Calculated properties

PtS (space group P4_2/m, tetragonal), Lu(Pt) defect (site 1 of 3), 1 of 16 replaced
functional: r2SCAN+rVV10
substitution energy: -2.76 eV

CaIn2S4 (space group I422, tetragonal)
functional: PET-MAD-S 1.6+D3(BJ) (machine-learned potential)
elastic constant C44: 13.00 GPa
highest zone-centre vibration of the computed cell: 362.1 cm⁻¹
Poisson's ratio (Hill average): 0.317
longitudinal speed of sound in a polycrystal: 3.935 km/s
transverse speed of sound in a polycrystal: 2.038 km/s
elastic Debye temperature: 235.4 K

MgRhF6 (space group R-3, rhombohedral)
functional: r2SCAN meta-GGA
largest spin moment on one atom: 0.636 μB

Si2GeSn (space group Fmm2, orthorhombic), (010) face, d_slab = 4.8 Å, hydrogen termination
functional: GGA-PBEsol
electron affinity: 3.91 eV

Pt3Cu4 (space group C2/m, monoclinic)
functional: EAM (force field)
shear modulus (Hill average): 46.48 GPa
Young's modulus (Hill average): 127.8 GPa
Poisson's ratio (Hill average): 0.375
longitudinal speed of sound in a polycrystal: 3.831 km/s
transverse speed of sound in a polycrystal: 1.711 km/s
elastic Debye temperature: 247.4 K

Ba7F12Cl2 (space group P-6), neutral Cl vacancy (15-fold site), 42-atom cell
functional: r2SCAN meta-GGA
net spin moment of the cell: 1 μB
largest spin moment on one atom: 0.016 μB

Ag6InSb (space group P-6m2, hexagonal), Mg(Ag) defect (site 1 of 2), 1 of 18 replaced
functional: r2SCAN meta-GGA
lattice constant a: 6.071 Å
lattice constant c: 4.752 Å
mean distance from the doped site to its 12 nearest neighbours: 3.003 Å
change in volume per atom: 0.544 %

D022 TaAl3 (space group I4/mmm), W substituting for Ta, 1 in 9
functional: r2SCAN meta-GGA
substitution energy: 0.84 eV

Ti4CSb2 (space group I4/mmm, tetragonal), (001) face, d_slab = 21.0 Å
functional: HSE06 hybrid DFT
remark: doubtful: it includes the strain energy of another functional's geometry
surface energy: 0.66 J/m2

Pt2SSe2Te (space group P2_1, monoclinic), nanosheet, 1 ML
functional: mTASK
remark: doubtful
electron affinity: 3.40 eV

PtPdCu2, slab cut parallel to the (110) plane, thickness ~8 Å, Au replacing the outermost Cu atoms
functional: r2SCAN meta-GGA
remark: doubtful
density of states within about 0.2 eV of the Fermi level: 0.874 states/eV per atom

Y2Sb, (001) film, about 8 Å thick, with Sc for the outermost Y
functional: PBEsol+SOC
density of states within about 0.2 eV of the Fermi level: 1.017 states/eV per atom